B- and P-doped silica glass with B:P:Si = 3:2:14 (simulated as Si28B6P4O75), reaction B-O + HCl → B-Cl + H-O of one molecule with one B-O bond, at one 1.38 Å bond picked as typical, with the attacked B bonded to 3 O, and the leaving O to 1 B and 1 P at an angle of 142° to the bond / r2SCAN+rVV10 (remark: this method missed its lab check on reaction energies; the glass is a bond-switching model) / free energy of reaction (each gas at 1 bar, 25 °C) 1.09 eV / free energy of reaction (each gas at 1 bar, 400 °C) 1.68 eV / free energy of reaction (each gas at 1 bar, 900 °C) 2.42 eV
amorphous In-Ga-Zn-O (In:Ga:Zn = 5:1:6), Zn atom (bonded to 4 O; 2.90 Å from the defect) at an O vacancy (charge 0; the missing O was bonded to 1 In, 1 Ga and 2 Zn; nearest metals Ga at 1.5 Å, In at 2.0 Å, Zn at 2.1 Å, Zn at 2.8 Å and Zn at 2.9 Å) / r2SCAN (remark: not checked against measurements; a learned potential made the glass; with the core hole its sign may differ) / initial-state Zn 1s binding-energy shift (relative to its element's mean in the defect-free film) -0.04 eV / initial-state Zn 1s binding-energy shift (relative to the same atom without the defect) -0.03 eV
clean surface of InGaZnO4 in the amorphous phase, surface O atom (bonded to Ga, Zn and In, and to Mo of the adsorbate; 1.9 Å below the adsorbate-free surface's top heavy atom) beside intact adsorbed MoO2Cl2, coverage 0.86 per nm² / HSE06 ΔSCF on r2SCAN+rVV10 geometries (remark: its lab check passed, but had no case like this; one small patch, and a learned potential made the glass; partly dissociated, with a bond stretched by over 18%; at best metastable, as a reacted form is lower) / core-level O 1s binding energy (from the vacuum level of the adsorbate-free surface, calibrated to one measured line) 536.38 eV / core-level O 1s binding-energy shift (relative to the substrate's own line) 0.33 eV
SiO2 (amorphous) on Ga2O3(-201) (β phase), Ga atom (bonded to 5 O at 1.82 to 2.16 Å; 0.4 Å into the β-Ga2O3 from the interface) in a stack / HSE06 (remark: one small model of the interface) / intrinsic-atomic-orbital (IAO) charge of Ga (ground state) 1.16 e
Hf0.5Zr0.5O2 in the monoclinic P21/c phase, clamped to the polar phase's (001) plane at +3% biaxial strain, in its own lowest orientation, one quasi-random Hf16Zr16O64 cell / r2SCAN+rVV10 / mean Bader charge of Hf 2.72 e / mean Bader charge of Zr 2.69 e / mean Bader charge of O -1.35 e
SiH(NMe2)3 adsorbed on bare Si0.5Ge0.5(100), with buckled dimers (p(2×2)), coverage 0.82 per nm², intact / r2SCAN+rVV10 (remark: this method missed its lab check; one random arrangement of the alloy) / adsorption energy (negative if bound) -1.73 eV
a-Si3N4 with 4.3 NH2/nm² and 4.3 NH/nm², RuO4 adsorbed on a full inhibitor layer of benzenethiol (bound by PhSH + NH2* → C6H5S* + NH3; 3.4 per nm²), less one molecule per cell,, 1.16 nm² cell, gas at 10 Pa / transition-state theory on r2SCAN+rVV10 (remark: not checked against measurements; one patch of a glass that a learned potential made; the slab has a lower form; with estimated vibrations) / log10 of the equilibrium fractional coverage by the intact molecule, ignoring reactions (250 °C) -6.7
rutile SnO2, Ni-on-Sn substitution, neutral, 1e20 defects/cm³ / HSE06 (partly with r2SCAN force constants) + T-matrix and Boltzmann transport (remark: the same calculation in r2SCAN missed its lab check) / mean phonon-defect scattering rate from the mass change alone (1.5 THz) 0.19 ns⁻¹ / mean phonon-defect scattering rate from the mass change alone (2 THz) 0.65 ns⁻¹ / mean phonon-defect scattering rate from the mass change alone (3 THz) 4.1 ns⁻¹ / mean phonon-defect scattering rate from the mass change alone (4 THz) 20 ns⁻¹ / mean phonon-defect scattering rate from the mass change alone (6 THz) 40 ns⁻¹ / mean phonon-defect scattering rate from the mass change alone (8 THz) 29 ns⁻¹